{"compound": "MoO2Cl2 adsorbed on Si(100)-(2×1), with one H on each dimer atom", "system": "coverage 0.85 per nm², reacted: split into MoOHCl2 (with H from the surface, on Si) and O (on Si), 1 Mo-O bond opened", "method": "HSE06-D3//r2SCAN+rVV10", "remark": "not checked against measurements; other products may be lower", "reactive adsorption energy relative to the gas-phase molecule (negative = exothermic) [eV]": -1.80}